First-principles data

When a Ga atom (bonded to 4 O; 3.11 Å from the defect) at interstitial H (charge -1; as H on metal; nearest metals In at 1.7 Å, In at 3.0 Å, Ga at 3.1 Å, Ga at 3.3 Å and Ga at 3.6 Å) in amorphous In-Ga-Zn-O (In:Ga:Zn = 2:3:1) is calculated with HSE06 on r2SCAN geometries (remark: such values missed their lab check; a learned potential made the glass; usually not the lowest form at this charge), the C_Q (e²qQ/h) of ⁷¹Ga is 14.8 MHz.
When a Ga atom (bonded to 4 O at 1.82 to 1.94 Å) in amorphous gallium-zinc oxide (1:2 Ga:Zn) (defect-free quenched configuration #4) is calculated with r2SCAN with semicore states (remark: such values missed their lab check; a learned potential made the glass), the C_Q (e²qQ/h) of ⁷¹Ga is 26.7 MHz.
When a Ga atom (with a share of the trapped electrons; neighbours O at 1.84, 1.85 and 1.90 Å; nearest metal Ga at 2.66 Å; 1.54 Å from the defect) at an O vacancy (charge 0; the missing O was bonded to 2 Ga and 1 Zn; nearest metals Ga at 1.5 Å, Ga at 1.6 Å, Zn at 1.9 Å, Ga at 3.5 Å and Zn at 3.5 Å) in amorphous In-Ga-Zn oxide (In:Ga:Zn = 1:3:2) is calculated with HSE06 on r2SCAN geometries (remark: such values missed their lab check; a learned potential made the glass), the C_Q (e²qQ/h) of ⁷¹Ga is 8.5 MHz and the η (EFG) is 0.56.
When a Ga atom (bonded to 4 O; to 5 O without the defect; 3.98 Å from the defect) at an O vacancy holding two H (charge 0; as two H on metals; the missing O was bonded to 2 In and 2 Ga; nearest metals Ga at 2.0 Å, Ga at 2.0 Å, In at 2.6 Å, In at 2.6 Å and Ga at 3.5 Å) in amorphous indium-gallium oxide (2:1 In:Ga) is calculated with DFT (r2SCAN) (remark: such values missed their lab check; a learned potential made the glass), the C_Q (e²qQ/h) of ⁷¹Ga is 23.9 MHz and the η (EFG) is 0.60.
When a Ga atom (bonded to 4 O; 3.84 Å from the defect) (the lower in coupling of 2 such) at an O vacancy with one H 2.5 Å away (charge -1; as H on metal; the missing O was bonded to 2 Ga and 2 Zn; the metals nearest to the vacant site are Zn at 1.6 Å, Ga at 2.1 Å, Ga at 2.2 Å, Zn at 2.4 Å and Ga at 3.6 Å) in amorphous gallium-zinc oxide (2:1 Ga:Zn) is calculated with LAK on r2SCAN geometries (remark: such values missed their lab check; a learned potential made the glass; metals trap two of the electrons; the sign means little, as η is near 1), the C_Q (e²qQ/h) of ⁷¹Ga is -10.5 MHz.
We ran r2SCAN with semicore states on a Ga atom (bonded to 4 O at 1.82 to 1.88 Å) in amorphous gallium-zinc oxide (5:1 Ga:Zn) (defect-free quenched configuration #8) (remark: such values missed their lab check; a learned potential made the glass) and found that its C_Q (e²qQ/h) of ⁷¹Ga is 13.9 MHz.
We ran LAK on r2SCAN geometries on a Ga atom (bonded to 5 O at 1.86 to 2.25 Å) in amorphous indium-gallium oxide (1:1 In:Ga) (defect-free quenched configuration #6) (remark: such values missed their lab check; a learned potential made the glass) and found that its C_Q (e²qQ/h) of ⁷¹Ga is -15.8 MHz.
When a Ga atom (bonded to 5 O; 4.00 Å from the defect) at interstitial H (charge -1; as H on metal; nearest metals Ga at 1.6 Å, Ga at 2.1 Å, In at 2.9 Å, Ga at 3.0 Å and Ga at 3.0 Å) in amorphous indium-gallium oxide (1:5 In:Ga) is calculated with DFT (r2SCAN) (remark: such values missed their lab check; a learned potential made the glass; usually not the lowest form at this charge), the C_Q (e²qQ/h) of ⁷¹Ga is -23.7 MHz and the η (EFG) is 0.63.
We ran LAK on r2SCAN geometries on a Ga atom (bonded to 4 O; to 5 O without the defect; 2.38 Å from the defect) at an O vacancy holding one H (charge +1; as H on metal; the missing O was bonded to 1 In, 1 Ga and 2 Zn; nearest metals Zn at 1.9 Å, Zn at 2.0 Å, Ga at 2.4 Å, In at 2.4 Å and Zn at 2.9 Å) in amorphous In-Ga-Zn-O (In:Ga:Zn = 1:3:6) (remark: such values missed their lab check; a learned potential made the glass) and found that its C_Q (e²qQ/h) of ⁷¹Ga is 29.6 MHz.
When a Ga atom (bonded to 4 O; 3.80 Å from the defect) at interstitial H (charge -1; as H on metal; nearest metals Ga at 1.5 Å, Ga at 2.6 Å, Ga at 3.4 Å, Ga at 3.4 Å and Ga at 3.5 Å) in glassy Ga₂O₃ is calculated with DFT (r2SCAN) (remark: such values missed their lab check; a learned potential made the glass; usually not the lowest form at this charge), the C_Q (e²qQ/h) of ⁷¹Ga is 10.5 MHz and the η (EFG) is 0.10.
We ran LAK on r2SCAN geometries on a Ga atom (bonded to 4 O; 3.61 Å from the defect) at an O vacancy with one H 2.8 Å away (charge -1; as H on metal; the missing O was bonded to 2 Ga and 2 Zn; the metals nearest to the vacant site are Ga at 1.5 Å, Ga at 1.6 Å, Zn at 2.5 Å, Zn at 2.8 Å and Ga at 3.6 Å) in amorphous InGaZnO4 of low density (5.24 g/cm³) (remark: such values missed their lab check; a learned potential made the glass; metals trap two of the electrons, and in HSE06 such forms are almost never as stable as charge +1) and found that its C_Q (e²qQ/h) of ⁷¹Ga is -14.3 MHz.
We ran DFT (r2SCAN) on a Ga atom (bonded to 6 O; 3.89 Å from the defect) at interstitial H (charge -1; as H on metal; nearest metals Zn at 1.7 Å, Zn at 1.7 Å, Ga at 3.1 Å, Ga at 3.2 Å and Ga at 3.4 Å) in amorphous gallium-zinc oxide (1:1 Ga:Zn) (remark: such values missed their lab check; a learned potential made the glass; usually not the lowest form at this charge) and found that its C_Q (e²qQ/h) of ⁷¹Ga is 15.2 MHz and its η (EFG) is 0.73.